At the r2SCAN meta-GGA level, Dy$_{2}$Cu$_{2}$As (P6$_{3}$/mmc, no. 194) shows an enthalpy of formation of -0.82 eV/atom.
At the r2SCAN+rVV10 level, LiScNiSn (F$\bar{4}$3m, no. 216) shows an enthalpy of formation of -0.64 eV/atom.